Crystal	Space group	Case	Theory	Remark	Result
tetragonal Bi2Sc2Sr2S	I4/mmm	-	HISS	-	average DOS within approximately ±0.4 eV of the Fermi level 0.780 states/eV per atom
monoclinic Sb2SSeI2	Pm	2D slab, 1-layer	r2SCAN+D3(BJ)	-	E_f -0.41 eV/atom
orthorhombic EuCl2	Pnma	(010) slab, d_slab = 6.6 Å	DFT (r2SCAN)	-	electron affinity (EA) 2.61 eV
NiCu2Al2	R3m	Ga substituting for Al (next to 6 Al and 6 Cu), 1 in 14	DFT-PBEsol	-	average DOS within approximately ±0.4 eV of the Fermi level 0.495 states/eV per atom
monoclinic GaCd2AgSe4	Cm	(010) slab, d_slab = 10.4 Å	PBEsol+D3(BJ)	doubtful: it includes the strain energy of another functional's geometry	surface energy γ 0.53 J/m2
Pt3Al	I4/mcm	Ge substituting for Pt (site 1 of 2), 1 in 24	hybrid DFT (HSE06)	-	average DOS within approximately ±0.4 eV of the Fermi level 0.369 states/eV per atom
Fe7GaAl4	P-3m1	(10-10) surface, 7.0 Å film	DFT (r2SCAN)	doubtful: the cells may differ in a second way, such as a distortion that only some of them made, so their differences needn't come from the stated change	average DOS within approximately ±0.2 eV of the Fermi level 0.505 states/eV per atom; DOS spin polarization near E_F -33.82 %; max. atomic spin moment m_s 2.846 μB
hexagonal InHf4GeN2	P-6m2	neutral indium-site vacancy (V_{In}), 32-atom cell, chemical potentials of the pure elements	vdW-DF3-opt2	doubtful: it includes the strain energy of another functional's geometry	E_f 2.43 eV